Computed values

PbSb₂Te₄ (I-4m2) by GGA-PBE => volume 35.5 Å³/atom
HfZrN2 (P4/nmm) by MACE-MPA-0 (machine-learned potential) => c44 103.5 GPa, Poisson's ratio (Hill) 0.292, longitudinal acoustic velocity (polycrystalline average) 6.478 km s⁻¹, transverse elastic wave velocity in the polycrystal 3.512 km s⁻¹, Debye temperature (elastic) 510.2 K
antimony(III) telluride (Sb₂Te₃), 2D slab, under an in-plane biaxial strain of -1.5% by CHGNet 0.3.0 (machine-learned potential) (remark: without LO-TO splitting) => top zone-centre optical mode 127 cm^-1
CoPdSi2 (P21), -3% biaxial strain in the (001) plane by PET-OMat-S (machine-learned potential) => elastic strain energy 11.89 meV atom⁻¹, average of the two in-plane principal stresses (tension taken as positive) -4.641 GPa
ilmenite-type manganese metastannate, +1.5% (0001) biaxial strain by GGA-PBEsol => (0001) out-of-plane strain -1.660 %
TlBiO3 (Pbcm) by GGA-PBEsol (remark: without LO-TO splitting) => top zone-centre optical mode 661 cm^-1
K2ClBr (R-3m), -0.5% biaxial strain in the (0001) plane by r2SCAN+D3(BJ) => me* 0.41 m_0
MgCdHF₃ (Cmcm) by HSE06+D3(BJ) => calculated min. direct gap 6.385 eV